Computed values

Compound; Method; Remark; Zero-point energy change on adsorption [eV]; Net Bader charge on the adsorbate [e]; Work function change on adsorption (one adsorbate per 1.12 nm²) [eV]; Highest harmonic wavenumber of the adsorbate [cm-1]
Al(CH3)I2 adsorbed on Mo(110); rev-vdW-DF2; "a bond is so stretched that an adsorbate may be little more than its pieces; a pose with a barely broken bond is lower; some starts fell apart, so it may be short-lived"; 0.01; -0.38; -0.56; 3014